Calculated properties

According to RPBE, the (103) surface of Mg2Rh2PdSn4 in I-4m2 has an adsorption energy of H by RPBE of -0.41 eV, an adsorption energy of CO by RPBE of -1.51 eV and an adsorption energy of H less that of CO by RPBE of 1.11 eV.